Calculated properties

The (210) surface of LiCaBi (Pnma) was studied in r²SCAN+rVV10, where its VBM depth below vacuum equals 4.22 eV.

tetragonal MoCu2O4(001) (I41/amd, no. 141) was studied in r2SCAN, where its VBM depth below vacuum equals 5.54 eV.

Within r²SCAN+rVV10, rhombohedral Ti8O13(11-23) (R-3, no. 148) is found to have a VBM depth below vacuum of 3.72 eV.

The (100) surface of Cu3TaTe4 (I-42m) was studied in r²SCAN+rVV10, where its VBM depth below vacuum equals 5.33 eV.

The (010) surface of K2RuO4 (Pnma) was studied in r2SCAN, where its VBM depth below vacuum equals 4.48 eV.

Within r²SCAN+rVV10, cubic SnPtSe(100) (P213, no. 198) is found to have a VBM depth below vacuum of 5.22 eV.

Within r²SCAN+U, the (010) surface of wolframite-type MgMoO4 (P2/c) is found to have a VBM depth below vacuum of 7.16 eV.

The (100) surface of K2Ti4O9 (C2/m) was studied in r2SCAN, where its VBM depth below vacuum equals 4.39 eV.